Calculated properties

unmodified molybdenum (110), ordered monolayer of the phosphonic acid C4H11O3P (R-PO(OH)2 → RPO3H* + ½ H2, R = butyl), 1-molecule cell, 3.58 molecules/nm² by rev-vdW-DF2 (remark: not checked against measurements) -> average reaction energy per adsorbate (uncoated surface and gas as reference, negative = favourable) -2.96 eV, SAM formation energy per area vs the unfunctionalized surface and gas-phase precursor (favorable when negative) -10.6 eV/nm², substrate workfunction (WF) before SAM deposition 4.86 eV
hydroxyl-covered (0001) plane of α-phase Al₂O₃ with 15.3 × 10¹⁴ bridging OH groups per cm², ordered monolayer of the aminosilane C12H29NSi (O-H* + R-SiMe2(NMe2) → O-SiMe2R* + HNMe2, R = octyl), 2-molecule cell, 2.04 molecules/nm² by optB88-vdW on rev-vdW-DF2 geometries (remark: not checked against measurements) -> average reaction energy per adsorbate (uncoated surface and gas as reference, negative = favourable) -1.11 eV
unmodified copper (111), ordered monolayer of the thiol C11H22S (R-SH → RS* + ½ H2, R = undec-10-enyl), 1-molecule cell, 4.55 molecules/nm² by rev-vdW-DF2 (remark: not checked against measurements; without the metal adatoms that real thiolates bind) -> average reaction energy per adsorbate (uncoated surface and gas as reference, negative = favourable) -1.93 eV, SAM formation energy per area vs the unfunctionalized surface and gas-phase precursor (favorable when negative) -8.8 eV/nm²
unmodified cobalt (0001), ordered monolayer of the carboxylic acid C5H10O2 (R-COOH → RCOO* + ½ H2, R = butyl), 1-molecule cell, 3.81 molecules/nm² by BEEF-vdW on rev-vdW-DF2 geometries (remark: not checked against measurements) -> average reaction energy per adsorbate (uncoated surface and gas as reference, negative = favourable) -0.97 eV, substrate workfunction (WF) before SAM deposition 5.13 eV
bare TiN(100), ordered monolayer of the carboxylic acid C5H10O2 (R-COOH → RCOO* + ½ H2, R = butyl), 3.2 molecules per nm², 2 per cell by rev-vdW-DF2 (remark: not checked against measurements) -> average reaction energy per adsorbate (uncoated surface and gas as reference, negative = favourable) -2.55 eV, SAM formation energy per area vs the unfunctionalized surface and gas-phase precursor (favorable when negative) -8.2 eV/nm², substrate workfunction (WF) before SAM deposition 3.19 eV
bare W(110), ordered monolayer of the thiol C11H22S (R-SH → RS* + ½ H2, R = undec-10-enyl), 4.72 molecules per nm², 1 per cell by optB88-vdW on rev-vdW-DF2 geometries (remark: not checked against measurements) -> average reaction energy per adsorbate (uncoated surface and gas as reference, negative = favourable) -3.50 eV
bare Cu2O(111), ordered monolayer of the carboxylic acid C7H5F9O2 (R-COOH → RCOO* + H*, R = 1H,1H,2H,2H-perfluorohexyl, H* on a surface anion), 3.23 molecules per nm², 1 per cell by rev-vdW-DF2 (remark: not checked against measurements; a non-stoichiometric surface may be more stable; protons moved, so the layer isn't quite the equation's product; includes a rearrangement of the surface) -> average reaction energy per adsorbate (uncoated surface and gas as reference, negative = favourable) -1.96 eV, SAM formation energy per area vs the unfunctionalized surface and gas-phase precursor (favorable when negative) -6.3 eV/nm²
bare anatase TiO2(101), ordered monolayer of the phosphonic acid C11H25O3P (R-PO(OH)2 → RPO3H* + H*, R = undecyl, H* on a surface anion), 5.17 molecules per nm², 2 per cell by BEEF-vdW on rev-vdW-DF2 geometries (remark: not checked against measurements; protons moved, so the layer isn't quite the equation's product) -> average reaction energy per adsorbate (uncoated surface and gas as reference, negative = favourable) -1.93 eV
unmodified ruthenium (0001), ordered monolayer of the carboxylic acid C13H26O2 (R-COOH → RCOO* + ½ H2, R = dodecyl), 1-molecule cell, 5.29 molecules/nm² by rev-vdW-DF2 (remark: not checked against measurements) -> average reaction energy per adsorbate (uncoated surface and gas as reference, negative = favourable) -2.20 eV, SAM formation energy per area vs the unfunctionalized surface and gas-phase precursor (favorable when negative) -11.6 eV/nm², substrate workfunction (WF) before SAM deposition 5.35 eV
bare monoclinic HfO2(-111), ordered monolayer of the thiol C6HF5S (R-SH → RS* + H*, R = pentafluorophenyl, H* on a surface anion), 3.44 molecules per nm², 3 per cell by r2SCAN+rVV10 on rev-vdW-DF2 geometries (remark: not checked against measurements) -> average reaction energy per adsorbate (uncoated surface and gas as reference, negative = favourable) -1.93 eV
α-quartz SiO2(0001) with 9.7 geminal silanols per nm², ordered monolayer of the aminosilane C6H17NSi (O-H* + R-SiMe2(NMe2) → O-SiMe2R* + HNMe2, R = ethyl), 2.44 molecules per nm², 2 per cell by optB88-vdW on rev-vdW-DF2 geometries (remark: not checked against measurements) -> average reaction energy per adsorbate (uncoated surface and gas as reference, negative = favourable) -0.94 eV